{"compound": "InGa3BSb5", "space_group": "R3m", "method": "HSE06 hybrid DFT", "density of states within about 0.2 eV of the Fermi level [states/eV per atom]": 0.023}